Computed values

Compound & Space group & System & Functional & Remark & Transition level above valence band (+1/-1) [eV] & Transition level below conduction band (+1/-1) [eV] \\
\hline
wurtzite zinc oxide & P6₃mc, #186 & point defect Clᵢ & HSE06 & a lower state may be missing; the host's gap may be too narrow; this method missed its lab check & 2.01 & 0.54 \\